DFT results

[LAK on r²SCAN geometries] amorphous InGaZnO4 (cooled at 270 K/ps), O atom (bonded to 2 In and 2 Zn at 1.95 to 2.24 Å), defect-free, quenched sample 5 (remark: such values missed their lab check; a learned potential made the glass): ¹⁷O QCC (C_Q) = -2.58 MHz
[HSE06 ΔSCF on r²SCAN+rVV10 geometries] amorphous SiO2 with 4.1 OH per nm², Ti atom (bonded to 4 I, and to 2 O of the surface) of intact adsorbed TiI4, coverage 0.69 per nm² (remark: not checked against measurements; one small patch, and a learned potential made the glass; the surface is metastable, as it has a lower form; less sure for a transition metal in a compound): core-level Ti 2p3/2 binding-energy shift (relative to Ti bonded to 4 I in gaseous titanium tetraiodide) = -0.61 eV
[PBEsol on HSE06 geometries] monoclinic HfO2, Cu(Hf), q = 0, S = 1/2, approximately C1 symmetry (remark: a lower, rearranged state exists): net spin magnetization summed over all Cu sites = 0.00 electrons, net spin magnetization summed over all Hf sites = -0.02 electrons, net spin magnetization summed over all O sites = 1.02 electrons
[transition-state theory on r²SCAN+rVV10] Ru(0001) (clean surface), reaction C2H3O2* → C2H3O* + O* at a full inhibitor layer of acetic acid (bound by AcOH → C2H3O2* + ½ H2; 7.6 per nm²), in-plane cell area 1.57 nm² (remark: this method missed its lab check on layers' densities and losses; faster ways of decomposing weren't searched; other bonds change too; the product can fall back, so it assumes a further step that takes 1 s; the products may lie far above their lowest places): log₁₀ of the net reaction rate per surface site (s⁻¹) at 150 °C, side reactions ignored = -24.7, log₁₀ of the net reaction rate per surface site (s⁻¹) at 250 °C, side reactions ignored = -20.0, log₁₀ of the net reaction rate per surface site (s⁻¹) at 350 °C, side reactions ignored = -16.8, log₁₀ of the net reaction rate per surface site (s⁻¹) at 450 °C, side reactions ignored = -14.4
[r²SCAN+rVV10] silicon (100) surface, initially bare with p(2×2) buckled dimers, after adsorption of 1.7 × 10¹⁴ HCl molecules/cm², reaction HCl(g) → HCl(surface, split or whole), 1.18 nm² slab cell (remark: this method missed its lab check on metals): mean energy change of the reaction on going from zero to this coverage = -2.96 eV, mean reaction energy between 0.8 nm⁻² and this coverage = -2.99 eV
[harmonic transition-state theory on r²SCAN+rVV10//rev-vdW-DF2] reaction MoCp2Cl2* → MoCpCl2* + (Cp)* on Mo(110) (remark: the same calculation in rev-vdW-DF2 missed its lab check on barriers; the path may rise further; it probably has a faster way to split; only an estimate, as no saddle converged; further bonds break past the saddle): log10 of the forward rate constant in s⁻¹ at 200 °C = 11.5, log10 of the forward rate constant in s⁻¹ at 300 °C = 11.8, log10 of the forward rate constant in s⁻¹ at 400 °C = 11.9, log10(k_rev/s⁻¹) at 300 °C, per site at unit coverages = -15.9, log₁₀ of the surface reaction probability per collision from the gas phase at 300 °C = 0.0